Computed values

SrGaAs (Pnma)
functional: r²SCAN
heat of formation: -0.96 eV per atom

Ir3B2 (No. 43)
functional: r²SCAN
total magnetic moment per atom: 0.00 μB/atom

Sc31CrAg32 (Im-3m)
functional: r²SCAN
volumetric mass density: 6.41 g cm⁻³
energy relative to competing phases: 15 meV/atom
cohesive energy: 3.69 eV per atom
DOS at EF: 0.69 per eV per atom

chalcopyrite magnesium germanium arsenide
functional: r2SCANh
theoretical band gap: 1.72 eV